When B20 MnSi(201) surface is calculated with r²SCAN, the work function Φ is 4.5 eV.

We ran r²SCAN on the (101) surface of La6ZnSi2 (Immm) and found that its work function Φ is 3.0 eV.

When the (100) surface of VZn (P4/mmm) is calculated with r²SCAN, the work function Φ is 4.4 eV.

We ran r²SCAN on the (170) surface of Ti2CuGe4 (Cmcm) and found that its work function Φ is 4.5 eV.